Computed values

With r2SCAN meta-GGA, we obtain for the Mn–S complex (MnGa–SN) in wurtzite GaN [#186] (charge +1, Cs symmetry, local vibrational mode: the 3rd highest of 3, in a phonon gap) (remark: its lab check passed, but had no case like this) an isotope shift of the harmonic wavenumber (³⁴S in place of ³²S at the defect's S) of -7.2 cm-1.
With RPBE-D3//r2SCAN+rVV10, we obtain for B2H6 on aminated m-HfO2(001) with 3.8 nm⁻² of bridging NH2 and 3.8 nm⁻² of bridging OH (coverage 0.95 × 10¹⁴ cm⁻², molecular state) (remark: not checked against measurements; the surface is metastable, as it has a lower form) an adsorption energy (negative if bound) of -0.39 eV.
Calculations on the La–N complex (LaZr–NO) in monoclinic ZrO2 [#14] (charge 0, on the O site with 4 Zr at 2.15 to 2.27 Å, atom: N with 1 O at 1.52 Å, 3 Zr at 2.11 to 2.38 Å and 1 La at 2.48 Å, part of the defect) with r2SCAN meta-GGA yield a Bader charge of N (ground state) of -1.01 e.
With HSE06 ΔSCF on r2SCAN geometries, we obtain for F on C's site next to Mg on Si's site in 4H-SiC [P63mc] (4H polytype, charge +1, on the Si site with 4 C at 1.88 to 1.89 Å and the C site with 4 Si at 1.88 to 1.90 Å, atom: C with 3 Si at 1.81 to 1.83 Å and 1 Mg at 2.05 Å, 2.1 Å from the defect) (remark: such values missed their lab check) a core-level C 1s binding-energy shift (relative to the same site in the perfect crystal) of -0.93 eV and a core-level C 1s binding-energy shift (relative to the mean over C's sites in the perfect crystal) of -0.96 eV.
With DFT (PBEsol), we obtain for ZrO2:Sc (Pca2₁, 12.5% cation-site substitution, 3.12% of O sites vacant for charge balance) ((001)-oriented film at +2% biaxial strain, single Zr28Sc4O62 special quasirandom structure) (remark: not checked against measurements; the polar phase is strongly distorted) a lattice constant a of 5.323 Å, a lattice constant b of 5.154 Å and a lattice constant c of 5.032 Å.
Calculations on a Zn atom (bonded to 4 O; 3.61 Å from the defect) at interstitial H (charge -1; as a hydroxyl; nearest metals Ga at 2.4 Å, Zn at 2.6 Å, In at 3.0 Å, Ga at 3.1 Å and Ga at 3.5 Å) in In-Ga-Zn oxide (amorphous, 1:2:1 metal atomic ratio) with r2SCAN meta-GGA (remark: such values missed their lab check; a learned potential made the glass; it may ionize in a larger cell; metals trap two of the electrons, and in HSE06 such forms are almost never as stable as charge +1) yield a quadrupole coupling C_Q of ⁶⁷Zn of 15.6 MHz and a field-gradient asymmetry η of 0.45.
Calculations on one Co atom adsorbed on two Rh monolayers grown pseudomorphically on Cu(111) with r2SCAN+rVV10 (remark: probably depends on the cell's size; the slab's magnetism may be an artefact; the added element's arrangement is assumed) yield a distance to the nearest Rh atom (at the easiest hop's saddle) of 2.32 Å, a height above the clean surface's outermost atom (at the easiest hop's saddle) of 1.46 Å, a Bader charge (at the easiest hop's saddle) of 0.43 e and a magnitude of its Hirshfeld spin moment (at the easiest hop's saddle) of 2.38 μB.
Calculations on bilayer MoSSe in AbA/AbA stacking with the S planes facing (bottom layer Se-Mo-S, top layer S-Mo-Se, read upward) (with -2% biaxial strain applied, stacking notation starts at the bottom, capitals mark anions) with HSE06-D3(BJ) on r2SCAN+rVV10 geometries (remark: not checked against measurements; sensitive to the layer spacing, which this method didn't relax) yield an energy relative to AbA BcB stacking of 121.96 meV per unit cell.
With HISS, we obtain for an O vacancy near the interface of Al2O3 on As-terminated In0.5Ga0.5As(001) (1.8 Å into the amorphous Al2O3 from interface 1, the upper As-terminated (001) face of In0.5Ga0.5As against Al2O3, total charge 0, reaction: the O vacancy + H2 → 2 H on its cations) (remark: one path at one site in one model; an end point may not be fully relaxed; not checked against measurements) an energy of the transition state relative to the neutral site alone and H2 in the gas of 0.76 eV and an energy of the final state relative to the neutral site alone and H2 in the gas of -1.17 eV.
With r2SCAN+rVV10//rev-vdW-DF2, we obtain for the dissociation of adsorbed AlH(CH3)2 into adsorbed AlH(CH3) and CH3 on mixed Al/Co-terminated CoAl(110) precovered with 14.3 aluminum atoms per nm² (simulation cell of 0.91 nm² in the surface plane) (remark: the same calculation in rev-vdW-DF2 missed its lab check on clean surfaces' barriers; the slab's lower magnetic state isn't used) a reverse activation barrier from the separately adsorbed products of 0.50 eV and an energy of the transition state relative to the gas-phase reactant of -1.78 eV.
Calculations on Ti on Ga's site next to a vacancy of Ga in β-Ga2O3 [C2/m] (in its lowest form at each charge) with HSE06 hybrid DFT (remark: not checked against measurements) yield a lowest principal value of the elastic dipole (positive if it expands the crystal) (charge -2, Fermi level at the valence band top) of -8.1 eV, a middle principal value of the elastic dipole (positive if it expands the crystal) (charge -2, Fermi level at the valence band top) of 6.5 eV and a highest principal value of the elastic dipole (positive if it expands the crystal) (charge -2, Fermi level at the valence band top) of 9.3 eV.
Calculations on Ni(CH3)Cl(a) → NiCl(a) + CH3(a) at the Al-terminated NiAl(100) surface with optB88-vdW//rev-vdW-DF2 (remark: this method puts whole depositions too far uphill) yield a reaction energy (each species adsorbed separately) of -0.19 eV.
Calculations on a C atom (bonded to H, 2 C and Ru, and to Si of the surface) of intact adsorbed (benzene)(1,3-cyclohexadiene)ruthenium on dried amorphous SiO2, with strained, exposed Si and 1.4 free OH per nm² (coverage 0.69 per nm²) with PBEsol ΔSCF on r2SCAN+rVV10 geometries (remark: its lab check passed, but had no case like this; one small patch, and a learned potential made the glass; the surface is metastable, as it has a lower form) yield a core-level C 1s binding energy (from the vacuum level of the adsorbate-free surface, calibrated to one measured line) of 291.20 eV.
With r2SCAN with a full core hole, we obtain for an O atom (neighbours Ga at 1.90 Å (which has 5 O), In at 2.13 Å (5 O), In at 2.23 Å (6 O), In at 2.52 Å (7 O)) in amorphous In-Ga oxide (In:Ga = 2:1) (defect-free, quenched sample 7, 1 eV broadening, energy scale calibrated to ZnO's measured peak) (remark: not checked against measurements; a learned potential made the glass) a peak cross-section of the O K-edge absorption (1st of 3 peaks) of 1.03 Mb, a peak cross-section of the O K-edge absorption (2nd of 3 peaks) of 0.74 Mb and a peak cross-section of the O K-edge absorption (3rd of 3 peaks) of 0.43 Mb.
Calculations on wz-MgO with 8 Zn in place of Mg in 16 formula units (a single unstressed quasi-random cell) with HSE06 on r2SCAN+rVV10 geometries (remark: not checked against measurements; the wurtzite cell's phonons weren't tested) yield an energy relative to the rock-salt phase of -41.0 meV per formula unit.
Calculations on the reaction AlHCl2* → AlHCl* + Cl* on Al-terminated D023-ZrAl3(110) with rev-vdW-DF2 (remark: this method puts whole depositions too far uphill) yield a reaction energy (each species adsorbed separately) of 0.13 eV.
With r2SCAN meta-GGA, we obtain for α-phase Ga2O3 (space group R-3c) with 3.12% of the Ga atoms replaced by Ti (1.3×10²¹ cm⁻³) (periodic charge-neutral dopants, lattice of the undoped crystal from r2SCAN, site point group 1, no spin-orbit coupling) (remark: not checked against measurements; another form is close in energy, and other methods may prefer it; dopant states pin the Fermi level, so the carrier count is an estimate) a mean energy of the third-lowest majority-spin Ti d level in the conduction band (above the valence band edge) of 6.71 eV, a bottom of the third-lowest majority-spin Ti d level in the conduction band (above the valence band edge) of 6.38 eV, a top of the third-lowest majority-spin Ti d level in the conduction band (above the valence band edge) of 7.13 eV, a filling of the third-lowest majority-spin Ti d level in the conduction band of 0.0 % and a share on Ti of the third-lowest majority-spin Ti d level in the conduction band of 42 %.
With r2SCAN molecular dynamics, we obtain for the Si PKA in Si2N2O (sinoite structure, c < b < a, PKA bonded to 3 N and 1 O, 200-atom cell, 0 K, recoil along [-1 -0.34 0.94], 36° from the nearest bond direction, impact parameter 0.9 Å to the N atom 3.8 Å ahead, single trajectory at E_PKA = 32.6 eV) a time of the highest potential energy of 75.8 fs, a distance of the struck atom from its site (at the highest potential energy) of 4.40 Å, a closest N-N approach in the cell of 2.48 Å, a closest N-O approach in the cell of 1.98 Å, a closest N-Si approach in the cell of 1.54 Å and a closest O-O approach in the cell of 2.86 Å.
Calculations on an interstitial Mn atom (Mn_i) in RhSi [#62] with optB86b-vdW on r2SCAN geometries (remark: not checked against measurements) yield a solution energy (against bulk Mn) of 2.52 eV.
With ωB97X-D3(BJ), we obtain for gaseous WHEt5⁺ (doublet, rearranged, cation of: pentaethylhydridotungsten) a Hirshfeld charge on the W atom of 0.69 e and a Hirshfeld spin population on the W atom of 0.83.
Calculations on Si on Se's site in free-standing monolayer GaSe with HSE06 hybrid DFT (remark: such sites, shapes and spins missed their lab check) yield a net spin moment (charge -2) of 0.0 μB, a distance from the Si atom to its nearest neighbour, Ga (charge -2) of 2.40 Å and a Bader charge of the Si atom (charge -2) of -0.13 e.
With r2SCAN+rVV10, we obtain for the reaction OH* → O* + H* (decomposition of an adsorbed fragment; the group's H moves to a surface N atom that is three or more bonds from its site, and its O atom bonds to a surface In atom that is two bonds from its site) at two bonded surface atoms (In-OH and N-H) on otherwise uncovered (11-20) surface of InN (1.40 nm² slab cell) (remark: not checked against measurements; the reference surface relaxed to a lower form) a reaction energy of 0.50 eV.
With r2SCAN meta-GGA, we obtain for a pair of boron and hydrogen interstitials in Mo [#229] (supercell, N_sites = 108) a B-H distance (in the most stable configuration found) of 3.60 Å.
With HSE06 hybrid DFT, we obtain for a substitutional W dopant (WC) in diamond (C) (total spin moment of 2 μB in the 0 charge state and 1 μB in the -1 charge state) a mass-weighted displacement ΔQ between the charge states (0/-1) of 0.19 amu^½ Å and a largest displacement of an atom between the charge states (0/-1) of 0.01 Å.